Calculated properties

compound  symmetry  functional  remark  energy of formation [eV/atom]
pilsenite (Bi4Te3)  -  r²SCAN  doubtful: it includes the strain energy of another functional's geometry  -0.2
Y3ScO6  Cmc21  PBE  -  -3.6